| crystal | symmetry | method | alloy formation enthalpy from the R3 parent compounds MgY₂HfO₆ and MgSc₂HfO₆ [meV per atom] |
|---|---|---|---|
| MgYScHfO₆ | R3 | r2SCAN+rVV10 | 16.46 |